DFT results

spinel copper(II) gallate | r2SCAN+D3(BJ)-ATM | net magnetization: 0.14 μB per atom
F6 K1 Rh1 (space group R-3), at a pressure of 20 GPa | PBEsol+SOC | net magnetization: 0.25 μB per atom